Calculated properties

Formula & Case & Theory & Remark & Si–O bond length [Å] & Shortest Si–C bond length [Å] & Longest Si–C bond [Å] & Length of the Si-O bond to the adsorbed species [Å] \\
\hline
α-cristobalite SiO₂(101) slab terminated by 2.4 Me3SiO and 2.4 OH groups per nm² of surface & surface Si atom (bonded to O and 2 C, and to O of the adsorbate; 1.2 Å below the adsorbate-free surface's top heavy atom) beside reacted O3 (turned into CH3O3 (with CH3 from the slab, on Si)), adsorption density 0.61 nm⁻² & r2SCAN+rVV10 & one of several forms of this termination; other products may be lower & 1.64 & 1.84 & 1.85 & 1.69 \\